| crystal | space group | system | theory | remark | result |
|---|---|---|---|---|---|
| Eu2Cu2In | Immm | - | PET-OMat-S (machine-learned potential) | - | K0 45 GPa |
| Sr4PbS5 | I4/mmm | - | WC | - | harmonic mean of the directional hole effective masses 0.227 mₑ |
| MgCd2O3 | P-3m1 | -1.5% biaxial strain in the (0001) plane | DFT (r2SCAN) | - | unit-cell edge length a 3.154 Å; cell parameter along the c axis 8.121 Å; crystallographic density Dx 7.052 g cm⁻³; average nearest-neighbour interatomic distance 2.235 Å; shortest center-to-vertex distance in the Mg coordination polyhedron 2.146 Å; longest Mg–neighbour distance in the first coordination sphere 2.146 Å |
| In2Al4As3PSb2 | C2 | - | DFT (r2SCAN) | doubtful | harmonic mean of the directional hole effective masses 0.196 mₑ |